Computed values

Formula  Symmetry  Method  Result
BaSi2-type barium digermanide  -  r2SCAN meta-GGA  average Bader volume of Ba 29.3 Å3; average Bader volume of Ge 31.3 Å3
silicon dioxide  Ia-3d, no. 230  r2SCAN meta-GGA  average Bader volume of Si 2.7 Å3; average Bader volume of O 18.8 Å3
CoGeOSe  Pca21, no. 29  r2SCAN meta-GGA  average Bader volume of Co 12.8 Å3; average Bader volume of Ge 20.1 Å3; average Bader volume of O 14.3 Å3; average Bader volume of Se 27.6 Å3
BiMnCl6  C2  r²SCAN+U+rVV10  average Bader volume of Bi 20.4 Å3; average Bader volume of Mn 9.5 Å3; average Bader volume of Cl 30.7 Å3
CaRh2PdB  P4/mmm, no. 123  r2SCAN meta-GGA  average Bader volume of Ca 11.7 Å3; average Bader volume of Rh 18.6 Å3; average Bader volume of Pd 18.3 Å3; average Bader volume of B 6.8 Å3
Ni8AlSi2  Immm, no. 71  r2SCAN meta-GGA  average Bader volume of Ni 11.9 Å3; average Bader volume of Al 5.0 Å3; average Bader volume of Si 10.4 Å3
NiCu3  P2/m, no. 10  r2SCAN meta-GGA  average Bader volume of Ni 11.4 Å3; average Bader volume of Cu 11.1 Å3
K2InNpBr6  P21/c, no. 14  r²SCAN+U  average Bader volume of K 23.4 Å3; average Bader volume of In 32.0 Å3; average Bader volume of Np 22.2 Å3; average Bader volume of Br 44.7 Å3
MnSc3Hf3N8  R-3m  r2SCAN meta-GGA  average Bader volume of Mn 7.6 Å3; average Bader volume of Sc 8.8 Å3; average Bader volume of Hf 10.5 Å3; average Bader volume of N 13.7 Å3
LaMg3Cu  P21/m, no. 11  r2SCAN meta-GGA  average Bader volume of La 27.3 Å3; average Bader volume of Mg 17.7 Å3; average Bader volume of Cu 37.5 Å3
Cu5GaSe6  Fmm2, no. 42  r2SCAN meta-GGA  average Bader volume of Cu 14.4 Å3; average Bader volume of Ga 14.6 Å3; average Bader volume of Se 27.0 Å3
ordered Hf0.5Zr0.5AgGe2  P4mm, no. 99  r2SCAN meta-GGA  average Bader volume of Hf 14.6 Å3; average Bader volume of Zr 14.7 Å3; average Bader volume of Ag 17.2 Å3; average Bader volume of Ge 19.9 Å3
Ta2NbRu3  P4/mmm, no. 123  r2SCAN meta-GGA  average Bader volume of Ta 12.8 Å3; average Bader volume of Nb 15.1 Å3; average Bader volume of Ru 18.3 Å3
YSbAt6  C2, no. 5  r²SCAN+rVV10  average Bader volume of Y 16.7 Å3; average Bader volume of Sb 24.9 Å3; average Bader volume of At 52.7 Å3
AgZnCrF6  P-31c, no. 163  r²SCAN+U  average Bader volume of Ag 20.2 Å3; average Bader volume of Zn 8.8 Å3; average Bader volume of Cr 7.5 Å3; average Bader volume of F 14.3 Å3
FrHS3  P21, no. 4  r²SCAN+rVV10  average Bader volume of Fr 41.9 Å3; average Bader volume of H 4.7 Å3; average Bader volume of S 30.4 Å3